Simulation summary

Si: silicon with 3 B and 1 Ga added, and 3 Si removed, in charge state −1, structure b163b7 was studied in r²SCAN, where its energy change from the start equals -1.02 eV.
GaN: GaN with 1 F, 1 O and 2 H added, and 1 Ga and 1 N removed, in charge state −1, structure 60b5c7 was studied in r²SCAN, where its energy change from the start equals -0.64 eV.